Simulation summary

Ga$_{4}$As$_{3}$Bi in Amm2, orthorhombic; GGA-PBEsol; calculated E$_{LUMO}$ − E$_{HOMO}$ 0.000 eV